Computed values

Q: What does DD-PBE0 give for F on O's site in amorphous InGaZnO4 (at an O site originally bonded to Ga at 1.84 Å, Ga at 1.88 Å, Zn at 2.03 Å, Fermi level at the conduction band minimum, against ½F2 and ½O2) (remark: a learned potential made the glass; not checked against measurements; one site in one model; includes a lasting rearrangement of the glass)?
A: The E_form, charge state -1 is 1.40 eV.

Task: estimate the optB88-vdW//rev-vdW-DF2 result for star-C4 adsorbed on Mo(110) (star-C4: three bare carbon atoms around a fourth) (remark: the same calculation in rev-vdW-DF2 missed its lab check).
Answer: ΔE_f [CH₄(g)/H₂(g) reference] 5.83 eV

Task: estimate the rev-vdW-DF2 result for adsorbed cyclo-C(CHC)CCCHCH on the (10-15) surface of ruthenium (remark: this method missed its lab check).
Answer: ΔE_f [CH₄(g)/H₂(g) reference] 6.56 eV